Simulation summary

- ordered Cd0.5Hg0.5S0.5Se0.5 in #156: PET-OMAD-S+D3(BJ) (machine-learned potential) GH 11.68 GPa, Hill Young's modulus EH 32.92 GPa, C11 77.94 GPa, C12 56.29 GPa, C13 45.32 GPa, C33 92.23 GPa
- Sc2Se3 in R-3m: PET-OMat-S+D3(BJ) (machine-learned potential) GH 23.69 GPa, Hill Young's modulus EH 58.96 GPa, C11 97.71 GPa, C12 25.08 GPa, C13 16.09 GPa, C33 53.41 GPa